Relaxed structures from a DFT study of these cases:
- Sn on Ga's site with added H near the interface of amorphous SiO2 on β-Ga2O3(-201)
- Sn on Ga's site near the interface of amorphous SiO2 on β-Ga2O3(-201)

They can include metastable forms and reference structures, such as a clean host or a free molecule. Learned potentials proposed many of the starting structures, and made any amorphous part.

A periodic cell (Ga59HO156Si33Sn, charge +1, net moment 1 μB), relaxed in r2SCAN:
250
Lattice="10.5862 0 0 0.3246 10.5813 0 0 0 27.0751" pbc="T T T"
Ga 4.098 6.822 0.288
Ga 7.995 0.588 0.358
Ga 10.265 2.885 0.628
Ga 1.762 4.754 0.679
O 9.782 1.103 0.832
O 3.513 5.157 0.847
O 5.821 7.166 0.887
O 8.052 9.389 0.882
O 8.975 6.539 1.046
O 1.421 3.025 1.127
O 2.067 0.327 1.209
Ga 6.376 8.832 1.291
O 10.771 8.878 1.255
O 6.944 1.634 1.4
O 6.296 4.473 1.449
O 3.033 7.99 1.367
O 4.114 2.375 1.467
O 5.136 10.104 1.504
O 9.072 3.856 1.563
O 0.836 5.964 1.687
Ga 4.56 4.082 2.206
Ga 9.036 8.444 2.25
Ga 0.152 0.072 2.266
Ga 5.318 1.206 2.32
Ga 7.444 3.232 2.289
Ga 6.584 6.102 2.317
Ga 2.475 2.086 2.398
Ga 1.477 7.54 2.413
Ga 3.522 9.602 2.392
Ga 9.694 5.45 2.526
O 7.2 7.989 2.96
O 0.792 1.507 3.318
O 1.707 9.305 3.318
O 9.526 10.039 3.254
O 3.486 0.734 3.444
O 5.785 2.869 3.442
O 2.985 3.664 3.408
O 7.957 5.306 3.441
O 5.083 5.67 3.385
O 10.043 7.276 3.406
O 6.359 0.099 3.629
O 8.53 2.274 3.649
O 10.707 4.373 3.741
O 4.528 8.536 3.663
O 2.309 6.533 3.788
Ga 8.034 0.596 4.147
Ga 10.228 2.668 4.192
Ga 1.839 4.811 4.215
Ga 4.04 6.867 4.241
Ga 6.191 9.036 4.228
Ga 5.592 3.074 5.244
Ga 1.538 9.411 5.205
Ga 3.399 0.932 5.28
Ga 7.778 5.2 5.276
Ga 9.938 7.304 5.264
O 3.206 9.837 5.841
O 5.078 1.406 5.859
O 7.276 3.539 5.87
O 9.452 5.648 5.907
O 1.02 7.767 5.861
O 0.056 0.021 6.016
O 7.892 0.702 6.034
O 6.592 6.393 6.022
O 8.737 8.489 5.997
O 2.244 2.128 6.077
O 10.086 2.793 6.069
O 4.435 4.247 6.067
O 1.665 4.909 6.088
O 3.848 7.025 6.09
O 6.019 9.149 6.058
Ga 9.399 10.029 7.021
Ga 6.095 0.347 7.065
Ga 0.689 1.545 7.084
Ga 8.305 2.436 7.064
Ga 2.881 3.664 7.083
Ga 10.505 4.531 7.088
Ga 5.049 5.779 7.072
Ga 2.076 6.661 7.063
Ga 7.206 7.905 7.07
Ga 4.228 8.791 7.083
O 7.624 9.666 8.036
O 9.496 1.198 8.1
O 6.761 1.855 8.149
O 1.089 3.304 8.15
O 3.26 5.408 8.09
O 0.535 6.066 8.146
O 5.45 7.538 8.066
O 2.685 8.186 8.108
O 4.861 10.339 8.094
O 8.957 3.936 8.156
O 1.699 0.482 8.339
O 6.087 4.713 8.319
O 10.401 8.954 8.281
O 3.897 2.619 8.356
O 8.222 6.827 8.351
Ga 9.938 7.273 8.817
Ga 3.386 0.944 8.927
Ga 5.581 3.049 8.919
Ga 7.776 5.117 8.878
Ga 1.519 9.379 8.863
Ga 3.072 5.532 9.929
Ga 5.213 7.651 9.899
Ga 7.411 9.877 9.855
Ga 9.339 1.353 9.956
Ga 0.926 3.421 10.014
O 4.775 5.95 10.419
O 6.911 8.188 10.408
O 9.104 10.262 10.45
O 0.423 1.762 10.593
O 2.597 3.893 10.599
O 4.116 8.9 10.605
O 5.909 0.403 10.671
O 9.798 7.334 10.714
O 1.3 9.439 10.708
O 3.21 1.174 10.774
O 5.49 3.207 10.814
O 7.635 5.175 10.773
O 1.992 6.782 10.753
O 8.206 2.433 10.991
O 10.34 4.562 10.963
Ga 10.233 9.244 11.63
Ga 0.508 6.157 11.713
Sn 7.94 7.051 11.675
Ga 6.54 1.832 11.753
Ga 5.669 4.896 11.763
Ga 2.676 8.355 11.771
Ga 4.638 10.382 11.75
Ga 1.467 0.727 11.912
Ga 3.568 2.803 11.942
Ga 8.761 3.997 11.97
O 6.217 6.494 12.526
O 8.674 8.727 12.608
O 2.946 10.03 12.646
O 10.375 0.182 12.7
O 4.878 1.526 12.793
O 4.19 4.386 12.842
O 0.654 7.857 12.842
O 1.988 2.299 12.923
H 8.025 9.412 12.853
O 1.453 5.154 13.01
O 8.988 5.885 13.013
O 3.693 7.316 12.993
O 5.683 9.463 13.135
O 7.412 0.81 13.19
O 7.008 3.743 13.153
O 9.706 2.979 13.342
Ga 9.149 1.222 13.512
Ga 3.135 5.722 13.589
Ga 0.863 3.526 13.699
Ga 5.517 7.726 13.795
Ga 5.714 0.421 14.144
Si 8.438 6.463 14.544
O 7.3 7.549 14.51
Si 0.538 7.868 14.481
Si 7.017 3.845 14.812
O 1.666 6.851 15.042
O 0.872 9.373 14.955
O 9.779 7.209 15.107
O 7.979 5.069 15.267
O 0.762 4.164 15.418
O 4.728 7.315 15.39
O 9.328 0.537 15.485
O 7.59 2.443 15.456
O 5.529 3.998 15.474
O 3.159 5.155 15.623
Si 1.515 5.478 15.927
Si 0.548 10.472 16.075
O 1.218 1.155 16.265
Si 8.123 1.266 16.417
O 3.287 2.789 16.397
Si 4.206 4.115 16.387
Si 4.807 8.062 16.772
O 6.945 0.306 16.945
O 3.881 9.422 16.855
O 6.349 8.488 17.131
Si 2.162 2.038 17.291
O 0.955 5.913 17.35
O 0.428 9.653 17.438
O 8.982 1.754 17.667
O 4.492 4.596 17.908
O 4.22 7.165 18.007
Si 6.752 9.751 18.039
O 3.055 1.106 18.237
O 8.074 4.122 18.171
O 1.312 2.99 18.291
Si 3.803 10.148 18.316
Si 10.759 6.275 18.725
O 9.137 6.407 18.661
Si 4.864 5.925 18.807
O 6.468 6.138 18.78
O 5.362 10.129 18.841
Si 8.479 2.724 18.86
Si 0.954 9.249 18.931
Si 7.888 5.459 19.078
O 2.54 9.5 19.127
O 7.979 9.457 19.054
O 0.729 7.688 19.221
O 7.125 2.127 19.519
Si 0.652 3.472 19.712
O 0.555 5.084 19.733
O 9.747 2.843 19.842
O 10.517 10.107 19.856
O 4.303 5.893 20.321
Si 8.982 9.758 20.305
O 7.889 4.975 20.618
Si 6.937 1.54 21.035
O 1.456 3.06 21.023
O 8.058 0.4 21.146
O 5.46 0.923 21.23
O 9.117 8.507 21.319
O 3.311 10.299 21.712
Si 4.392 5.593 21.935
O 7.335 2.733 22.039
Si 7.298 4.352 22.003
Si 4.141 0.82 22.164
O 3.543 2.298 22.247
O 5.734 4.717 22.151
Si 2.338 3.345 22.348
O 3.029 4.805 22.341
O 0.9 8.781 22.533
Si 9.843 8.631 22.775
Si 2.171 9.781 22.815
O 4.526 6.884 22.909
O 8.272 4.913 23.151
O 1.19 0.584 23.299
O 9.288 9.986 23.488
O 9.342 7.325 23.59
O 4.619 0.462 23.663
O 1.428 3.108 23.694
O 3.082 9.19 24.007
Si 8.273 6.206 24.126
O 6.737 6.634 24.235
Si 0.903 1.728 24.38
Si 5.222 7.162 24.385
Si 4.42 9.885 24.644
O 9.91 1.597 24.724
O 5.522 8.735 24.711
Si 8.992 0.232 24.877
O 7.668 0.707 25.641
O 8.71 5.776 25.604
O 4.276 6.623 25.565
O 1.648 1.441 25.808
O 9.924 9.692 25.902
O 4.074 10.503 26.101
O 0.237 7.218 26.296
O 1.804 9.376 26.309
Si 2.249 0.177 26.648
O 10.715 4.622 26.698
Si 0.376 8.771 26.677
Si 9.789 6.03 26.755

A periodic cell (Ga59HO156Si33Sn, charge +1, net moment 1 μB), relaxed in r2SCAN:
250
Lattice="10.5862 0 0 0.3246 10.5813 0 0 0 27.0751" pbc="T T T"
Ga 4.111 6.825 0.29
Ga 8.006 0.59 0.357
Ga 10.281 2.886 0.614
Ga 1.777 4.759 0.668
O 9.795 1.104 0.819
O 3.529 5.159 0.846
O 5.837 7.166 0.883
O 8.066 9.39 0.876
O 8.986 6.533 1.035
O 1.437 3.032 1.121
O 2.077 0.333 1.206
O 10.775 8.883 1.241
Ga 6.392 8.833 1.286
O 6.963 1.635 1.406
O 6.315 4.474 1.449
O 3.049 7.996 1.362
O 4.133 2.378 1.463
O 5.152 10.107 1.492
O 9.096 3.852 1.567
O 0.853 5.97 1.674
Ga 4.578 4.085 2.203
Ga 9.053 8.451 2.246
Ga 0.169 0.076 2.254
Ga 5.333 1.207 2.316
Ga 7.463 3.235 2.289
Ga 6.605 6.104 2.312
Ga 2.492 2.092 2.391
Ga 1.493 7.542 2.405
Ga 3.541 9.604 2.383
Ga 9.716 5.454 2.515
O 7.218 7.99 2.955
O 9.543 10.047 3.245
O 0.809 1.513 3.306
O 1.726 9.307 3.305
O 3.508 0.735 3.437
O 5.804 2.869 3.444
O 3.007 3.667 3.402
O 7.98 5.309 3.439
O 5.106 5.673 3.384
O 10.064 7.281 3.398
O 6.372 0.1 3.629
O 8.543 2.285 3.658
O 0.144 4.387 3.742
O 4.546 8.542 3.662
O 2.328 6.537 3.782
Ga 8.049 0.601 4.138
Ga 10.25 2.678 4.177
Ga 1.867 4.812 4.217
Ga 4.058 6.871 4.234
Ga 6.213 9.034 4.23
Ga 5.619 3.068 5.245
Ga 1.563 9.411 5.189
Ga 3.431 0.931 5.273
Ga 7.808 5.205 5.273
Ga 9.965 7.307 5.258
O 3.228 9.841 5.841
O 5.105 1.404 5.876
O 7.293 3.552 5.89
O 9.479 5.654 5.918
O 1.048 7.771 5.861
O 0.082 0.025 5.995
O 7.906 0.709 6.029
O 6.625 6.388 6.043
O 8.753 8.489 5.99
O 2.283 2.136 6.061
O 10.119 2.804 6.059
O 4.468 4.236 6.082
O 1.714 4.91 6.092
O 3.876 7.019 6.088
O 6.034 9.148 6.064
Ga 8.333 2.435 7.048
Ga 9.416 10.034 6.996
Ga 6.115 0.35 7.086
Ga 0.729 1.548 7.05
Ga 2.926 3.646 7.1
Ga 10.549 4.528 7.08
Ga 5.08 5.77 7.07
Ga 2.117 6.657 7.056
Ga 7.231 7.913 7.079
Ga 4.257 8.796 7.071
O 9.533 1.201 8.063
O 1.141 3.306 8.143
O 3.319 5.409 8.114
O 0.583 6.06 8.134
O 5.465 7.53 8.07
O 2.723 8.187 8.113
O 7.637 9.675 8.051
O 4.892 10.326 8.132
O 6.81 1.851 8.189
O 8.992 3.92 8.169
O 10.416 8.959 8.249
O 1.728 0.501 8.321
O 3.934 2.602 8.396
O 6.074 4.737 8.39
O 8.244 6.832 8.373
Ga 9.98 7.267 8.779
Ga 1.532 9.398 8.793
Ga 7.797 5.11 8.851
Ga 3.408 0.926 8.981
Ga 5.619 3.037 8.971
Ga 9.363 1.371 9.896
Ga 3.15 5.516 9.941
Ga 5.216 7.728 9.874
Ga 7.402 9.937 9.878
Ga 0.984 3.426 10.005
O 6.914 8.217 10.407
O 9.128 10.287 10.422
O 0.416 1.796 10.607
O 2.648 3.897 10.639
O 4.772 6.073 10.639
O 1.308 9.465 10.648
O 9.885 7.336 10.678
O 4.171 8.943 10.702
O 5.954 0.403 10.838
O 3.153 1.146 10.811
O 7.677 5.143 10.78
O 2.072 6.797 10.752
O 5.591 3.231 10.854
O 10.399 4.598 10.936
O 8.329 2.296 11.281
Sn 8.007 7.049 11.573
Ga 10.244 9.244 11.58
Ga 0.594 6.161 11.696
Ga 2.615 8.455 11.664
Ga 1.513 0.738 11.916
Ga 5.762 4.834 11.875
Ga 6.423 1.843 12.015
Ga 3.557 2.802 12.028
Ga 8.845 4.079 11.962
H 4.164 6.751 12.041
Ga 4.676 10.454 11.98
O 8.717 8.702 12.541
O 10.418 0.171 12.663
O 6.363 6.435 12.675
O 2.94 9.983 12.711
O 4.759 1.578 12.83
O 0.758 7.857 12.825
Ga 9.153 1.412 12.925
O 4.206 4.42 12.909
O 3.774 7.174 12.866
O 1.953 2.308 12.965
O 1.476 5.149 13.041
O 9.004 5.916 13.012
O 6.954 3.691 13.21
O 5.76 9.357 13.211
O 7.499 0.785 13.364
O 9.709 3.104 13.377
Ga 7.531 9.574 13.628
Ga 0.866 3.537 13.771
Ga 3.114 5.643 13.76
Ga 5.545 7.649 13.839
Si 8.476 6.519 14.509
Si 0.611 7.878 14.461
O 7.429 7.797 14.561
Si 6.983 3.838 14.872
O 1.743 6.84 15.034
O 0.898 9.369 14.954
O 9.847 7.196 15.076
O 7.819 5.214 15.224
O 4.689 7.268 15.366
O 7.646 2.513 15.536
O 0.735 4.216 15.474
O 9.234 0.334 15.627
O 5.499 3.969 15.555
O 3.147 5.128 15.733
Si 1.504 5.506 16.001
Si 0.476 10.415 16.113
O 1.112 1.135 16.306
Si 8.086 1.223 16.403
O 3.224 2.739 16.43
Si 4.178 4.033 16.469
Si 4.757 8.02 16.773
O 6.824 0.311 16.873
O 3.811 9.353 16.869
O 6.296 8.462 17.103
Si 2.084 1.989 17.314
O 0.929 6.015 17.384
O 0.509 9.514 17.441
O 8.886 1.684 17.716
O 4.458 4.506 17.992
O 4.182 7.073 17.964
Si 6.703 9.758 17.987
O 8.092 4.132 18.156
O 2.965 1.041 18.254
O 1.266 2.971 18.313
Si 3.755 10.097 18.328
O 9.097 6.431 18.678
Si 4.839 5.876 18.823
O 6.437 6.111 18.762
Si 10.715 6.288 18.777
O 5.322 10.1 18.819
Si 8.425 2.715 18.856
Si 0.955 9.202 18.97
O 7.951 9.48 18.988
Si 7.865 5.452 19.077
O 2.546 9.419 19.187
O 0.694 7.664 19.352
O 7.039 2.203 19.527
Si 0.591 3.444 19.727
O 0.492 5.056 19.731
O 10.495 10.116 19.817
O 9.688 2.818 19.854
Si 8.951 9.781 20.249
O 4.285 5.905 20.335
O 7.85 4.968 20.615
Si 6.893 1.562 21.022
O 1.4 3.058 21.044
O 8.028 0.432 21.077
O 5.425 0.923 21.22
O 9.072 8.544 21.286
O 3.275 10.316 21.705
Si 4.366 5.595 21.947
Si 7.269 4.348 22.007
O 7.301 2.729 22.055
Si 4.108 0.832 22.154
O 3.515 2.313 22.232
O 5.705 4.715 22.162
O 2.995 4.814 22.339
Si 2.305 3.352 22.351
O 0.862 8.808 22.512
Si 9.802 8.661 22.742
Si 2.14 9.794 22.808
O 4.506 6.886 22.915
O 8.251 4.922 23.142
O 1.168 0.596 23.305
O 9.249 10.014 23.463
O 9.309 7.348 23.554
O 4.587 0.475 23.652
O 1.412 3.119 23.708
O 3.057 9.195 23.993
Si 8.261 6.22 24.111
O 6.725 6.641 24.24
Si 0.884 1.738 24.387
Si 5.21 7.17 24.383
Si 4.396 9.892 24.629
O 9.89 1.608 24.727
O 5.503 8.746 24.693
Si 8.974 0.238 24.865
O 7.656 0.703 25.644
O 8.722 5.788 25.582
O 4.269 6.631 25.566
O 1.63 1.45 25.814
O 9.924 9.689 25.87
O 4.064 10.513 26.088
O 0.242 7.222 26.282
O 1.802 9.383 26.306
Si 2.244 0.185 26.644
O 10.724 4.625 26.687
Si 9.797 6.032 26.739
Si 0.373 8.776 26.662

A periodic cell (Ga59HO156Si33Sn, charge +1, net moment 1 μB), relaxed in r2SCAN:
250
Lattice="10.5862 0 0 0.3246 10.5813 0 0 0 27.0751" pbc="T T T"
Ga 4.109 6.825 0.287
Ga 8.007 0.59 0.355
Ga 10.281 2.884 0.612
Ga 1.776 4.758 0.665
O 9.796 1.102 0.821
O 3.528 5.158 0.843
O 5.836 7.164 0.88
O 8.066 9.389 0.875
O 8.983 6.529 1.034
O 1.436 3.03 1.119
O 2.077 0.331 1.207
O 10.774 8.88 1.242
Ga 6.391 8.831 1.28
O 6.964 1.634 1.406
O 6.316 4.47 1.446
O 3.048 7.993 1.363
O 4.134 2.377 1.461
O 5.153 10.105 1.494
O 9.096 3.848 1.567
O 0.851 5.967 1.673
Ga 4.578 4.084 2.199
Ga 9.051 8.45 2.246
Ga 0.167 0.076 2.255
Ga 5.334 1.206 2.315
Ga 7.464 3.232 2.289
Ga 6.606 6.101 2.308
Ga 2.492 2.091 2.388
Ga 1.489 7.542 2.402
Ga 3.539 9.604 2.381
Ga 9.716 5.45 2.513
O 7.218 7.988 2.952
O 9.542 10.045 3.247
O 0.81 1.512 3.308
O 1.722 9.307 3.303
O 3.508 0.736 3.434
O 5.804 2.867 3.444
O 3.007 3.665 3.402
O 7.979 5.306 3.437
O 5.105 5.671 3.379
O 10.061 7.279 3.396
O 6.373 0.101 3.63
O 8.541 2.284 3.663
O 0.142 4.383 3.742
O 4.544 8.543 3.661
O 2.323 6.534 3.779
Ga 8.049 0.599 4.144
Ga 10.25 2.674 4.181
Ga 1.864 4.809 4.214
Ga 4.055 6.869 4.221
Ga 6.213 9.034 4.222
Ga 5.62 3.061 5.245
Ga 1.552 9.416 5.185
Ga 3.427 0.933 5.268
Ga 7.809 5.199 5.271
Ga 9.963 7.304 5.255
O 3.22 9.842 5.832
O 5.1 1.399 5.878
O 7.288 3.552 5.898
O 9.479 5.652 5.917
O 1.045 7.772 5.855
O 0.074 0.027 5.996
O 7.903 0.707 6.035
O 6.625 6.382 6.042
O 8.757 8.489 5.992
O 2.278 2.13 6.066
O 10.117 2.801 6.064
O 4.469 4.228 6.085
O 1.713 4.905 6.09
O 3.873 7.014 6.076
O 6.034 9.145 6.058
Ga 2.111 6.659 7.04
Ga 4.25 8.794 7.04
Ga 9.42 10.03 7.008
Ga 6.115 0.35 7.089
Ga 0.726 1.539 7.062
Ga 8.331 2.433 7.053
Ga 2.924 3.637 7.097
Ga 10.545 4.523 7.08
Ga 5.081 5.764 7.06
Ga 7.236 7.91 7.071
O 5.459 7.529 8.048
O 7.638 9.672 8.049
O 9.528 1.199 8.07
O 1.137 3.3 8.143
O 3.318 5.409 8.103
O 0.586 6.055 8.135
O 2.731 8.178 8.112
O 4.892 10.309 8.135
O 6.802 1.858 8.193
O 8.982 3.922 8.17
O 1.728 0.483 8.328
O 10.429 8.951 8.256
O 3.933 2.595 8.397
O 6.048 4.76 8.426
O 8.24 6.829 8.37
Ga 9.979 7.262 8.784
Ga 1.544 9.38 8.835
Ga 7.788 5.109 8.86
Ga 3.408 0.917 8.984
Ga 5.612 3.044 8.982
Ga 5.172 7.854 9.809
Ga 9.348 1.367 9.907
Ga 3.043 5.536 9.9
Ga 7.407 9.933 9.877
Ga 0.972 3.413 10.006
O 6.88 8.22 10.392
O 9.127 10.278 10.416
O 0.403 1.789 10.607
O 2.635 3.908 10.624
O 4.677 6.172 10.648
O 2.008 6.809 10.729
O 9.85 7.326 10.677
O 4.111 8.994 10.684
O 1.308 9.456 10.685
O 5.935 0.404 10.806
O 3.139 1.165 10.809
O 7.67 5.129 10.789
O 5.591 3.24 10.868
O 10.386 4.591 10.925
O 8.309 2.284 11.301
H 4.327 6.56 11.525
Sn 7.966 7.045 11.568
Ga 10.232 9.236 11.593
Ga 0.552 6.168 11.701
Ga 2.624 8.423 11.75
Ga 1.489 0.73 11.918
Ga 6.418 1.803 11.998
Ga 3.537 2.806 12.022
Ga 8.856 4.07 11.956
Ga 5.809 4.745 12.008
Ga 4.64 10.475 11.978
O 8.675 8.707 12.512
O 6.31 6.431 12.641
O 10.392 0.173 12.67
O 2.924 10.01 12.731
O 4.754 1.589 12.821
O 0.717 7.862 12.833
O 4.176 4.422 12.901
O 3.71 7.209 12.857
Ga 9.128 1.402 12.97
O 1.935 2.314 12.953
O 1.444 5.154 13.03
O 8.969 5.925 13.015
O 5.722 9.362 13.166
O 6.948 3.694 13.251
O 7.469 0.759 13.376
O 9.698 3.101 13.381
Ga 7.483 9.54 13.627
Ga 3.087 5.703 13.698
Ga 5.384 7.657 13.744
Ga 0.859 3.541 13.775
Si 8.436 6.546 14.508
O 7.375 7.803 14.522
Si 0.578 7.889 14.472
Si 6.98 3.855 14.914
O 1.696 6.847 15.04
O 0.887 9.38 14.953
O 9.799 7.234 15.08
O 7.805 5.238 15.244
O 4.717 7.266 15.368
O 0.723 4.214 15.475
O 9.237 0.357 15.621
O 7.653 2.527 15.553
O 5.491 3.976 15.571
O 3.135 5.146 15.71
Si 1.497 5.506 15.993
Si 0.475 10.426 16.113
O 1.115 1.141 16.309
Si 8.09 1.23 16.414
O 3.209 2.761 16.43
Si 4.155 4.06 16.463
Si 4.78 8.029 16.761
O 6.828 0.319 16.876
O 3.837 9.368 16.854
O 6.318 8.467 17.109
Si 2.084 1.997 17.317
O 0.928 6 17.385
O 0.499 9.523 17.439
O 8.89 1.682 17.729
O 4.433 4.531 17.988
O 4.194 7.1 17.965
Si 6.712 9.764 17.992
O 2.978 1.049 18.246
O 8.091 4.13 18.157
O 1.262 2.967 18.324
Si 3.766 10.103 18.315
O 9.098 6.431 18.678
Si 4.834 5.893 18.82
O 6.435 6.107 18.762
Si 10.716 6.288 18.776
O 5.329 10.105 18.821
Si 8.425 2.717 18.865
Si 0.96 9.206 18.962
O 7.961 9.493 18.993
Si 7.864 5.453 19.075
O 2.551 9.425 19.168
O 0.697 7.667 19.342
O 7.037 2.205 19.534
Si 0.588 3.449 19.735
O 0.492 5.061 19.739
O 10.508 10.118 19.822
O 9.685 2.824 19.866
O 4.282 5.92 20.334
Si 8.962 9.789 20.252
O 7.852 4.968 20.614
Si 6.898 1.562 21.029
O 8.044 0.442 21.081
O 1.394 3.062 21.053
O 5.437 0.91 21.232
O 9.077 8.549 21.288
O 3.28 10.312 21.706
Si 4.367 5.602 21.942
Si 7.269 4.352 22.005
O 7.298 2.733 22.061
Si 4.11 0.832 22.154
O 3.521 2.315 22.214
O 5.705 4.722 22.157
Si 2.312 3.354 22.35
O 2.999 4.816 22.338
O 0.866 8.806 22.516
Si 9.805 8.662 22.744
Si 2.143 9.793 22.808
O 4.505 6.892 22.913
O 8.251 4.926 23.14
O 1.17 0.596 23.303
O 9.255 10.017 23.465
O 9.308 7.352 23.557
O 4.575 0.488 23.661
O 1.428 3.117 23.714
O 3.057 9.197 23.997
Si 8.26 6.222 24.11
O 6.723 6.642 24.243
Si 0.892 1.737 24.388
Si 5.211 7.176 24.38
Si 4.396 9.894 24.63
O 9.899 1.611 24.731
O 5.508 8.752 24.684
Si 8.98 0.242 24.866
O 7.661 0.708 25.644
O 8.72 5.787 25.581
O 4.267 6.641 25.564
O 1.637 1.444 25.814
O 9.926 9.691 25.873
O 4.068 10.503 26.096
O 0.24 7.221 26.282
O 1.803 9.379 26.309
Si 2.246 0.18 26.645
O 10.722 4.623 26.686
Si 9.794 6.03 26.737
Si 0.372 8.774 26.662
